Calculated properties

compound	space group	case	theory	remark	result	measured
cubic InP	F-43m	(001) in-plane biaxial strain of +3%	GW (G0W0@PBE)	-	computed bandgap energy 0.84 eV	unstrained InP (F-43m): band gap 1.35 eV (300 K)
MnRu3	Pmmm	-	rSCAN	doubtful	mean atomic volume 13.5 Å³ per atom	-
W2Mo2S3Se5	Cm	(100) in-plane biaxial strain of +1%	PBE+D3(BJ)	-	computed direct gap Eg,dir 1.262 eV	-
Sc2AlGaO6	R3	-	PET-OMat-S (machine-learned potential)	without LO-TO splitting	maximum zone-center phonon frequency (no LO-TO splitting) 657 cm-1	-